Computed values

We ran GGA-PBEsol on the (010) surface of Pt2B [Fddd] (10.7 Å film) and found that its surface energy is 1.71 J/m².
We ran GGA-PBEsol on the (110) face of tin platinum oxide (SnPtO$_4$) [#109] (t$_{film}$ = 9.3 Å) and found that its surface energy is 1.59 J/m².
When the (110) face of Sc-Ru-Au compound Sc$_5$Ru$_4$Au [#123] (t$_{film}$ = 6.8 Å) is calculated with GGA-PBEsol, the surface energy is 2.02 J/m².
We ran HSE on the (11$\bar{2}$0) face of Au-In-Bi compound AuInBi [#156] (t$_{film}$ = 9.4 Å) (remark: doubtful: it includes the strain energy of another functional's geometry) and found that its surface energy is 0.51 J/m².
We ran r²SCAN on the (10$\bar{1}$0) face of Pt-Ag-Bi compound PtAgBi$_2$ [#164] (t$_{film}$ = 11.5 Å) and found that its surface energy is 0.62 J/m².
We ran SevenNet-0 (machine-learned potential) on the (110) face of Rh-Ga compound RhGa$_4$ [#114] (t$_{film}$ = 10.5 Å) (remark: doubtful: the cells may differ in a second way, such as a distortion that only some of them made, so their differences needn't come from the stated change) and found that its surface energy is 0.57 J/m².
We ran LDA on the (110) surface of HfZrMoIr [F-43m] (4.6 Å film) (remark: doubtful: it includes the strain energy of another functional's geometry) and found that its surface energy is 2.56 J/m².
When the (10$\bar{1}$0) face of Mg-Cu-Ga compound MgCu$_3$Ga$_2$ [#194] (t$_{film}$ = 3.6 Å) is calculated with GGA-PBEsol, the surface energy is 1.39 J/m².
We ran LDA on the (110) surface of TiAuZn2 [F-43m] (8.8 Å film) (remark: doubtful: it includes the strain energy of another functional's geometry) and found that its surface energy is 1.57 J/m².
When the (100) surface of Ir3Co [I4/mmm] (3.7 Å film) is calculated with HSE (remark: doubtful: it includes the strain energy of another functional's geometry), the surface energy is 2.80 J/m².
When the (001) face of scandium titanium niobium germanide (Sc$_2$TiNbGe$_2$) [#115] (t$_{film}$ = 14.6 Å) is calculated with r²SCAN, the surface energy is 1.01 J/m².
When the (11$\bar{2}$0) face of Mg-Pd-Zn compound Mg$_6$Pd$_2$Zn [#164] (t$_{film}$ = 4.6 Å) is calculated with GGA-PBEsol, the surface energy is 0.83 J/m².